Simulation summary

With WC, we obtain for Rh2Cu [I4/mcm, tetragonal] (+1.5% (100) biaxial strain, out-of-plane dimension fixed) a total magnetic moment per atom of 0.57 Bohr magnetons per atom.

With PBE+U, we obtain for GdCu2P2 [P4/nmm, tetragonal] a total magnetic moment per atom of 1.42 Bohr magnetons per atom.

With PBEsol, we obtain for rutile VO2 (-1% [001] uniaxial strain) a total magnetic moment per atom of 0.33 Bohr magnetons per atom.

Calculations on FeOsO4 [C2/m, monoclinic] with r2SCAN yield a total magnetic moment per atom of 0.53 Bohr magnetons per atom.

Calculations on rock-salt HoBi with PBE (remark: not the ground state) yield a total magnetic moment per atom of 1.86 Bohr magnetons per atom.

With PBE, we obtain for LiCo3Fe3Ge4 [R3m, rhombohedral] (+1% (11-20) biaxial strain, out-of-plane dimension fixed) a total magnetic moment per atom of 0.54 Bohr magnetons per atom.

Calculations on MnZn2Te3 [Cm] (-0.8% uniaxial strain along [100]) with PBE yield a total magnetic moment per atom of 0.00 Bohr magnetons per atom.

Calculations on Zr6MnTe2 [P-62m] (+1.5% biaxial strain in the (10-10) plane) with PBE yield a total magnetic moment per atom of 0.19 Bohr magnetons per atom.

Calculations on HfMoTi2O8 [C2/m, monoclinic] with WC yield a total magnetic moment per atom of 0.17 Bohr magnetons per atom.

Calculations on FeBiI [Pmn2_1, orthorhombic] (-2.25% strain along the [001] axis, no transverse cell relaxation) with PBEsol yield a total magnetic moment per atom of 0.52 Bohr magnetons per atom.

Calculations on TiVO4 [I-4m2] with LDA yield a total magnetic moment per atom of 0.15 Bohr magnetons per atom.

Calculations on Co [Fm-3m, cubic] with PBE yield a total magnetic moment per atom of 1.69 Bohr magnetons per atom. When it is measured, the saturation moment per atom is 1.7 μB (fcc, approximate value).